- OH-terminated monoclinic HfO2(-111) (2.3 terminal and 2.3 bridging OH nm⁻²), reaction Hf(NMe2)4 → Hf(NMe2)3* + NMe2* (Hf(NMe2)4 = tetrakis(dimethylamido)hafnium) at a full inhibitor layer of (dimethylamino)trimethylsilane (bound by SiMe3(NMe2) + H* → SiC3H9* + C2H7N; 3.1 per nm²), less one molecule per cell,, simulation cell cross-section 1.31 nm²: rev-vdW-DF2//r²SCAN+rVV10 (remark: not checked against measurements; other bonds change too; the reference layer relaxed to a lower form) adsorbed-product state energy with respect to the isolated reactants -0.03 eV
- Si0.5Ge0.5(100) with OH on each dimer's Si and H on its Ge, on alternate sides of the row, reaction Ge-H* + MoOCl4 → Ge-(MoOCl4·H)*, simulation cell cross-section 1.22 nm²: rev-vdW-DF2//r²SCAN+rVV10 (remark: not checked against measurements; one random arrangement of the alloy) adsorbed-product state energy with respect to the isolated reactants -0.60 eV
- OH- and NH-terminated β-Si3N4(0001) (6.0 OH/nm², 6.0 NH/nm²), reaction O-H* + Mo(PhEt)2 → O-Mo(PhEt)(PhEt·H)* (Mo(PhEt)2 = bis(ethylbenzene)molybdenum), simulation cell cross-section 1.50 nm²: HSE06-D3(BJ)//r²SCAN+rVV10 (remark: not checked against measurements; the slab has a lower form) adsorbed-product state energy with respect to the isolated reactants -0.27 eV
- bare Ru(0001), reaction Ta(NtBu)(NMe2)3 → C10H26N4Ta* + H* (by C-H scission; Ta(NtBu)(NMe2)3 = (tert-butylimido)tris(dimethylamido)tantalum) at a full inhibitor layer of butanethiol (bound by BuSH → C4H9S* + ½ H2; 5.7 per nm²), less one molecule per cell,, 1.57 nm² cell: optB88-vdW//r²SCAN+rVV10 (remark: not checked against measurements) adsorbed-product state energy with respect to the isolated reactants 1.07 eV